First-principles data

HZO in Pc, (N(O)–La(Hf)) defect complex, ordered alloy, lowest-energy configuration for each charge state by HSE (remark: the pair may not be bound; not checked against measurements) => change in formation energy at a hydrostatic volume change of -1.5% (charge -2, Fermi level at the valence band top) 380 meV, change in formation energy at a hydrostatic volume change of +1.5% (charge -2, Fermi level at the valence band top) -360 meV, change in formation energy at -2% biaxial strain in the (001) plane (charge -2, Fermi level at the valence band top) 634 meV, change in formation energy at +2% biaxial strain in the (001) plane (charge -2, Fermi level at the valence band top) -580 meV, change in formation energy at -1% strain under uniaxial stress along [100] (charge -2, Fermi level at the valence band top) 44 meV, change in formation energy at +1% strain under uniaxial stress along [100] (charge -2, Fermi level at the valence band top) -44 meV
rhombohedral lanthanum aluminate in R-3c, Co(i), optimal growth conditions for doping, Co at 0 eV on a chemical-potential scale where the pure element is 0 by r2SCAN with HSE06 band edges (remark: a lower state may be missing; an unsure finite-size correction; not checked against measurements) => formation energy with Fermi level at valence band top (charge +5) -1.47 eV
wurtzite GaN in P63mc, B on Ga's site next to Be on Ga's site, charge 0, spin 1/2, about Cs symmetry, nucleus: Ga with 4 N at 1.94 to 1.98 Å, 4.02 Å from the atom with the most spin, mean of 2 alike by DD-PBE0 on HSE06 geometries (remark: the isotropic part lacks core polarization) => isotropic ⁶⁹Ga hyperfine coupling a 3.73 MHz, axial ⁶⁹Ga hyperfine coupling b (A∥ = a + 2b) 2.78 MHz
tungsten carbide in P-6m2, F trapped at a vacancy of W by RPBE on rescaled r2SCAN geometries (remark: not checked against measurements) => log10 of the vacancies per host atom needed to trap half of the F (100 °C) -49.4, log10 of the vacancies per host atom needed to trap half of the F (400 °C) -27.9, log10 of the vacancies per host atom needed to trap half of the F (800 °C) -17.9
Si(100)-(2×1), with one H on each dimer atom, then modified (added HCl: 5.1 per nm²), recoil ejection of Cl from the surface, kick along the outward normal to the Cl atom, which has 1 Cl-Si bond to the surface and is outermost, 1.18 nm² cell at 0 K by r²SCAN (remark: Bader's method divides the host's own bonds unreliably) => mean Bader charge of the Si bonded to it (before the kick) 1.86 e
reactant complex of the gas-phase oxidative addition Ir(C2H4)Cp + N2H4 → Ir(C2H4)(NH2)2Cp, singlet state by ωB97M-V//ωB97X-D3(BJ) (remark: not checked against measurements) => enthalpy at 298 K relative to the separated reactants -140.8 kJ/mol
amorphous indium gallium zinc oxide with an atomic ratio of In:Ga:Zn = 2:1:1, O atom (neighbours Zn at 1.99 Å (which has 4 O), Zn at 2.04 Å (4 O), In at 2.11 Å (4 O), In at 2.23 Å (6 O)), defect-free quenched configuration #8, spectral broadening 1 eV, measured ZnO peak used as the energy calibration standard by r2SCAN with a full core hole (remark: such values missed their lab check; a learned potential made the glass) => onset of the O K-edge absorption (where the cross-section reaches 0.25 Mb) 532.22 eV, centroid of the O K-edge absorption (over 528 to 548 eV) 538.07 eV, peak energy of the O K-edge absorption (the only peak) 535.3 eV
Si3Ge:As (P-4m2, [As] = 3.8×10²⁰ cm⁻³, 1.04% of Si sites), ordered alloy host, neutral dopants in a periodic supercell, site with 2 Si and 2 Ge neighbors, lattice fixed at undoped r2SCAN values, C2v site, without spin-orbit coupling by LAK on r2SCAN geometries (remark: not checked against measurements; another form is close in energy, and other methods may prefer it) => band velocity relative to the undoped band's (corrected for the array's band folding, at the Fermi surface) 0.97, spectral weight kept by the unfolded band (at the Fermi surface) 92 %, share of the band on As (at the Fermi surface) 3.4 %, share of the band on the replaced atom before doping (at the Fermi surface) 0.7 %
a-HfO2/ML-MoS2, Hf atom (bonded to 5 O at 2.03 to 2.27 Å and 1 S at 2.48 Å; 2.0 Å from the defect's centre; 2.2 Å into the amorphous HfO2 from the interface) at an O vacancy (charge 0; 1.1 Å into the amorphous HfO2 from the interface) in a stack by PBEsol ΔSCF on HSE06+D3(BJ) geometries (remark: atoms' shifts narrowly missed their lab check; one small model of the interface; includes a wider rearrangement of the stack; atoms move off their sites; the frozen core made Hf's shifts 21% too large in test molecules) => core-level Hf 4f binding-energy shift (relative to the mean line inside the amorphous HfO2 without the defect) -0.13 eV, initial-state part of the Hf 4f shift (relative to the mean line inside the amorphous HfO2 without the defect) 0.12 eV, final-state (screening) part of the Hf 4f shift (relative to the mean line inside the amorphous HfO2 without the defect) -0.25 eV
isolated slab with 6 metal-atom layers built from bulk P42/nmc Hf0.5Zr0.5O2 in the (101) orientation, Miller indices w.r.t. a = 3.6, b = 3.6, c = 5.2 Å, alternating Hf/Zr planes, clean, 1 V_O and 1 Ca_Hf per 45 Å², subsurface dopants (cation layer 2) by PBEsol on r2SCAN+rVV10 geometries (remark: not checked against measurements; the doped film is only metastable) => solution energy (taking up rock-salt CaO and giving off monoclinic HfO2) -0.925 eV per Ca, change on doping in the vacuum-level step (face near the dopants minus far face) -0.85 eV
Pd2Al3 in P-3m1, free-standing 1.03 nm thick (0001) film, 10 atomic layers, both faces Al-terminated and cut 1.02 Å above the next Pd layer by r²SCAN (remark: this method missed its lab check on elements' work functions) => work function 4.21 eV
cubic yttrium oxide, (Si(Y)–Ge(Y)) defect complex, charge +1, spin 1/2, on the Y site with 6 O at a mean 2.28 Å and the Y site with 6 O at a mean 2.28 Å, about C1 symmetry, nucleus: O with 1 Ge at 1.85 Å and 3 Y at 2.36 to 2.48 Å, 1.85 Å from the atom with the most spin by HSE (remark: this charge is never the stable one) => isotropic ¹⁷O hyperfine coupling a -29.3 MHz, axial ¹⁷O hyperfine coupling b (A∥ = a + 2b) -9.27 MHz, quadrupole coupling eQVzz/h of ¹⁷O -4.96 MHz, field-gradient asymmetry η 0.14, net spin on the atom (in its Voronoi cell) 0.056 electrons, net s spin on the atom (in its PAW sphere) 0.004 electrons
a-Ta2O5 functionalized with OH at 4.7 groups/nm², Al atom (in C3H7AlO; bonded to O, and to 3 O of the surface) of the adsorbed product of the step O-H* + O-AlMe(OiPr)* → (O)2Al(OiPr)* + CH4 (earlier: AlMe2(OiPr) monomer binds at O-H and loses Me as CH4), adsorbate coverage of 0.79 per nm² by PBEsol ΔSCF on r2SCAN+rVV10 geometries (remark: not checked against measurements; one small patch, and a learned potential made the glass; the surface is metastable, as it has a lower form; the product may have lower forms) => core-level Al 2p3/2 binding-energy shift (relative to Al bonded to O and 2 C in gaseous AlMe2(OiPr)) -0.22 eV
amorphous In-Ga-Zn oxide (In:Ga:Zn = 1:4:1), Zn atom (bonded to 4 O; 3.13 Å from the defect) at an O vacancy holding one H (charge +1; as H on metal; the missing O was bonded to 1 In, 1 Ga and 1 Zn; nearest metals Ga at 2.1 Å, Zn at 2.1 Å, In at 2.7 Å, Ga at 2.7 Å and Zn at 3.1 Å) by LAK on r2SCAN geometries (remark: such values missed their lab check; a learned potential made the glass) => quadrupole coupling C_Q of ⁶⁷Zn -18.3 MHz
W(CO)6 on freestanding 1L-WS2, molecular adsorption, coverage 0.72 nm⁻² by rev-vdW-DF2//r2SCAN+rVV10 (remark: not checked against measurements) => adsorption energy (negative if bound) -0.33 eV
(0001) face of bare rhenium, ordered monolayer of the carboxylic acid C11H5F17O2 (R-COOH → RCOO* + ½ H2, R = 1H,1H,2H,2H-perfluorodecyl), surface density 3.05 molecules per nm², 1 in each cell by rev-vdW-DF2 => number of gauche bonds in the tails 0 per cell, mean number of bonds to the surface 2 per molecule, mean bond length from the molecule's O to the surface's Re 2.13 Å
Zr(NMe2)4 adsorbed on fluorinated bixbyite In2O3(111), with 3.4 bridging F per nm², coverage 0.56 per nm², intact by r2SCAN+rVV10 (remark: a bond of the surface opens) => shortest bond from adsorbate N to surface In 2.29 Å, shortest bond from adsorbate Zr to surface F 2.10 Å, largest change in Zr-N bond length on adsorption 0.209 Å, largest change in C-N bond length on adsorption 0.042 Å, largest change in C-H bond length on adsorption -0.012 Å
monoclinic hafnium oxide in P21/c, (N(O)–Ca(Hf)) defect complex, charge 0, spin 1/2, on the O site with 3 Hf at a mean 2.08 Å, about C1 symmetry, nucleus: O with 1 N at 1.37 Å, 2 Hf at 2.15 to 2.16 Å and 1 Ca at 2.37 Å, 1.37 Å from the atom with the most spin by PBEsol on HSE06 geometries => isotropic ¹⁷O hyperfine coupling a -7.32 MHz, axial ¹⁷O hyperfine coupling b (A∥ = a + 2b) -32.4 MHz, quadrupole coupling eQVzz/h of ¹⁷O -9.18 MHz, net spin on the atom (in its Voronoi cell) 0.191 electrons
Au_4 on F-terminated TiN(111), F filling every site of the next N layer, most favorable adsorption geometry found, cluster unreacted with the surface by r2SCAN+rVV10 (remark: this method missed its lab check; the intact adatom is only metastable; a larger cell may hold a lower, longer shape; rests on an intact structure that is metastable against reacting with the surface; an idealized termination) => binding energy per atom against isolated adatoms (positive if bound) 1.38 eV, energy to detach one atom as an isolated adatom 2.16 eV
otherwise H-covered Ge(001)-2×1, reaction Si3H8(g) → Si3H7* + H* (dissociative adsorption) at the two atoms of one dimer (bare Ge and bare Ge), 2.56 nm² cell by r2SCAN+rVV10 => length of the new Si-Ge bond in the product 2.38 Å, length of the new H-Ge bond in the product 1.54 Å
amorphous indium gallium zinc oxide with an atomic ratio of In:Ga:Zn = 2:1:2, In atom (bonded to 6 O; to 5 O without the defect; 2.72 Å from the defect) at an O vacancy (charge 0; the missing O was bonded to 2 In and 1 Zn; nearest metals In at 1.9 Å, Zn at 2.3 Å, Zn at 2.6 Å, In at 2.7 Å and Zn at 3.2 Å) by LAK on r2SCAN geometries (remark: such values missed their lab check, which had only other elements; a learned potential made the glass; it may ionize in a larger cell) => quadrupole coupling C_Q of ¹¹⁵In 297 MHz
hafnon (hafnium silicate), (Si(Hf)–P(Si)) defect complex, charge 0, spin 1/2, about C1 symmetry, nucleus: O with 2 Si at 1.66 to 1.77 Å and 1 Hf at 2.29 Å, 1.77 Å from the atom with the most spin by DD-PBE0 on HSE06 geometries => isotropic ¹⁷O hyperfine coupling a -82.7 MHz, axial ¹⁷O hyperfine coupling b (A∥ = a + 2b) -8.37 MHz, quadrupole coupling eQVzz/h of ¹⁷O -5.06 MHz, net spin on the atom (in its Voronoi cell) 0.054 electrons
amorphous indium gallium zinc oxide with an atomic ratio of In:Ga:Zn = 2:1:3, In atom (bonded to 5 O and 1 H; to 6 O without the defect; 1.88 Å from the defect) at an O vacancy with two H 3.6 and 3.9 Å away (charge +2; as one H on metal and a hydroxyl; the missing O was bonded to 1 In and 3 Zn; the metals nearest to the vacant site are Zn at 1.7 Å, Zn at 2.2 Å, Zn at 2.2 Å, In at 2.5 Å and Zn at 3.0 Å) by r²SCAN (remark: such values missed their lab check, which had only other elements; a learned potential made the glass) => quadrupole coupling C_Q of ¹¹⁵In -75 MHz, field-gradient asymmetry η 0.83
4H-silicon carbide, vanadium replacing Si neighboring S replacing C, 4H polytype, charge +1, spin 1, on the quasi-cubic site of C and the quasi-cubic site of Si, about C3v symmetry, nucleus: S with 3 Si at 2.18 Å and 1 V at 2.31 Å, part of the defect, 2.31 Å from the atom with the most spin by DD-PBE0 on HSE06 geometries (remark: the isotropic part lacks core polarization) => isotropic ³³S hyperfine coupling a -10.3 MHz, axial ³³S hyperfine coupling b (A∥ = a + 2b) -0.31 MHz